DFT results

When Ca$_2$Mg(BO$_3$)$_2$ (No. 12) is calculated with r²SCAN, the enthalpy of formation is -3.05 eV per atom.
When tetragonal copper chromite (No. 141) is calculated with r2SCANh, the enthalpy of formation is -2.02 eV per atom. When it is measured, the formation enthalpy is -1293.3 kJ/mol (tetragonal, 298 K).
When MgBe$_2$P$_2$ (No. 164) is calculated with r²SCAN, the enthalpy of formation is -0.58 eV per atom.
We ran r²SCAN on SrBi$_3$ (No. 221) and found that its enthalpy of formation is -0.48 eV per atom.
When rock salt potassium hydride is calculated with r²SCAN, the enthalpy of formation is -0.29 eV per atom. When it is measured, the formation enthalpy is -58 kJ/mol, or -0.301 eV/atom (cubic).
We ran r²SCAN on magnesium plumbide (No. 189) and found that its enthalpy of formation is -0.10 eV per atom. Experiment gives Mg2Pb (Fm-3m) a formation enthalpy of -52.72 kJ/mol.
When In$_3$Te$_2$ (No. 166) is calculated with r²SCAN, the enthalpy of formation is -0.35 eV per atom.
We ran r2SCAN+rVV10 on Sc$_4$AsTe$_3$ (No. 164) and found that its enthalpy of formation is -1.45 eV per atom.
We ran rev-vdW-DF2 on 2H-niobium diselenide and found that its enthalpy of formation is -0.86 eV per atom.
We ran r²SCAN on Sm$_6$RuO$_{12}$ (No. 148) and found that its enthalpy of formation is -3.18 eV per atom.
When HgCdTeS (R3m) is calculated with r2SCAN+rVV10, the enthalpy of formation is -0.39 eV per atom.
When KAuSe$_2$ (No. 127) is calculated with r²SCAN, the enthalpy of formation is -0.71 eV per atom.
We ran r2SCAN+U on BaFe(PO4)2 (C2/m) and found that its enthalpy of formation is -2.47 eV per atom.
We ran HSE06 on RbLi6NbO6 (R-3m) and found that its enthalpy of formation is -2.20 eV per atom.
When SrSn$_2$O$_5$ (No. 55) is calculated with r²SCAN, the enthalpy of formation is -2.23 eV per atom.
When zinc hexafluorotitanate (No. 148) is calculated with r2SCAN+U+rVV10, the enthalpy of formation is -3.26 eV per atom.